Q: What does WC give for Hf4CuGaC2 (#187) (remark: doubtful: it includes the strain energy of another functional's geometry)?
A: The energy of formation is -0.66 eV/atom.

Q: What does PET-OMAD-S (machine-learned potential) give for CdTl4P4S (#160)?
A: The elastic constant C44 is 22.37 GPa, the Poisson's ratio (Hill average) is 0.278, the longitudinal speed of sound in a polycrystal is 3.612 km/s, the transverse speed of sound in a polycrystal is 2.002 km/s and the elastic Debye temperature is 222.0 K.